DFT results

We ran DFT (r2SCAN) on SrMoF6 in I4/m (+2% axial strain in the [110] direction) and found that its max. atomic spin moment ms is 1.264 Bohr magnetons and its σ (uniaxial, tension positive) is 2.059 GPa.